Simulation summary

Task: estimate the DFT (PBEsol) result for a triangle-shaped titanium nanoisland containing 10 atoms on the (0001) terrace of hexagonal titanium (P6<sub>3</sub>/mmc, No. 194) (unreconstructed, one layer high on the crystal's own sites, 6×6 cell, bounded by B steps (triangular microfacets)).
Answer: energy released on atomic relaxation 1.53 eV, mean intra-island bond length 2.915 Å and average height above the clean terrace 2.12 Å

Task: estimate the DFT (r2SCAN) result for an O atom (bonded to 2 In and 1 Ga; 3.33 Å from the defect) at an O vacancy holding one H (charge -1; as H on metal; the missing O was bonded to 1 In, 1 Ga and 1 Zn; nearest metals Ga at 1.5 Å, In at 1.8 Å, Zn at 2.1 Å, In at 3.6 Å and In at 3.6 Å) in amorphous In-Ga-Zn oxide (In:Ga:Zn = 2:1:1) (remark: such values missed their lab check; a learned potential made the glass; it may ionize in a larger cell; metals trap two of the electrons, and in HSE06 such forms are almost never as stable as charge +1).
Answer: oxygen-17 quadrupolar coupling C_Q 4.38 MHz and asymmetry parameter η of the electric field gradient tensor 0.68

Q: What does ωB97M-V//r²SCAN+rVV10 give for the etch reaction LaCl3(s) + CH3SH(g) → LaCl2(SCH3)(g) + HCl(g) of bulk LaCl<sub>3</sub> crystal (P63/m) (remark: only r2SCAN+rVV10 has a lab check's verdict)?
A: The total reaction energy per atom removed is 4.70 eV.

Q: What does RPBE//rev-vdW-DF2 give for BH<sub>3</sub> adsorbed on Ir(211) with an B precoverage of 3.7 nm⁻² (1.09 nm² cell) (remark: the same calculation in rev-vdW-DF2 missed its lab check on clean surfaces; a bond is so stretched that an adsorbate may be little more than its pieces; an adsorbed state may be short-lived)?
A: The surface binding energy of the adsorbate, E<sub>b</sub> (negative if bound) is -2.53 eV.